Computed values

With RPBE on r2SCAN+rVV10 geometries, we obtain for single Zr atom on free-standing monolayer 1H-MoSe2 with one Se of the top layer substituted by O (remark: not checked against measurements; the top is a crossing of two electronic states; the highest hop lies on one face, not in the crossing; a lower state that displaces an atom of the sheet isn't counted) a through-sheet diffusion barrier from the deepest site of 1.63 eV.

Calculations on one selenium atom on free-standing monolayer hexagonal BN with a four-atom pore made by removing one N and its three neighbours with HSE06-D3(BJ) on r2SCAN+rVV10 geometries (remark: r2SCAN+rVV10 missed the one such barrier measured; bonds of the sheet break open; the top is no saddle, but the path's highest minimum; only between two bound sites, not for getting free; leaving the opening costs more; partly strain, at r2SCAN+rVV10's lattice constant; this method shows no barrier at that structure) yield a penetration barrier relative to the lowest-energy binding site of -0.01 eV.

With RPBE on r2SCAN+rVV10 geometries, we obtain for one Ta atom on free-standing pristine monolayer 1H-MoS2, at 6% biaxial tension (remark: not checked against measurements; the top is a crossing of two electronic states) a through-sheet diffusion barrier from the deepest site of 1.51 eV.